DFT results

amorphous form of InGaZnO$_{4}$, O atom (bonded to 2 In and 2 Zn; 3.70 Å from the defect) at an O vacancy (charge 0; the missing O was bonded to 1 In and 2 Zn; nearest metals Zn at 1.9 Å, In at 1.9 Å, Zn at 2.3 Å, Ga at 2.8 Å and Ga at 3.0 Å) by r²SCAN (remark: such values missed their lab check; a learned potential made the glass) => ¹⁷O C_Q 3.24 MHz, electric field gradient asymmetry parameter 0.21